Computed values

At the PET-MAD-S 1.6 (machine-learned potential) level, ordered Sn0.75Ge0.25 (P-4m2, tetragonal) (remark: metallic, and in good metals electrons carry most of the heat; the lattice part leaves out scattering by electrons, so may be too high) shows an electronic thermal conductivity at room temperature from the Wiedemann–Franz law (PBEsol+SOC) of 32.00 W m⁻¹ K⁻¹, a mean κ_lat (T = 300 K) of 13.35 W m⁻¹ K⁻¹, a lattice thermal conductivity perpendicular to the c axis at room temperature of 13.34 W m⁻¹ K⁻¹, a κL along the c axis at room temperature of 13.38 W m⁻¹ K⁻¹ and an average κL at room temperature (isotopically pure) of 14.01 W m⁻¹ K⁻¹.
According to PET-MAD-S 1.6 (machine-learned potential), CuGeAsTe (R3m, rhombohedral) (remark: metallic, and in good metals electrons carry most of the heat; the lattice part leaves out scattering by electrons, so may be too high) has a κe at room temperature (Wiedemann–Franz, r2SCAN) of 15.00 W m⁻¹ K⁻¹, a lowest zone-center optical phonon frequency (negative if imaginary) of 51.96 cm⁻¹, a mean κ_lat (T = 300 K) of 12.35 W m⁻¹ K⁻¹, a lattice thermal conductivity perpendicular to the c axis at room temperature of 12.90 W m⁻¹ K⁻¹, a κL along the c axis at room temperature of 11.24 W m⁻¹ K⁻¹ and an average κL at room temperature (isotopically pure) of 12.79 W m⁻¹ K⁻¹.